DFT results

triiron boride (Fe$_{3}$B) (I$\bar{4}$2m), +3% biaxial strain in the (001) plane | HSE | density of states within about 0.4 eV of the Fermi level 0.317 states/eV per atom | spin polarisation near the Fermi level -36.51 % | largest spin moment on one atom 2.958 μB
Ba$_{3}$Nb$_{2}$SnO$_{9}$ (P$\bar{3}$m1), -1% biaxial strain in the (10-10) plane | r²SCAN | density of states within about 0.4 eV of the Fermi level 0.287 states/eV per atom | energy relative to the unstrained cell 3.146 meV/atom | mean in-plane stress, positive in tension -3.236 GPa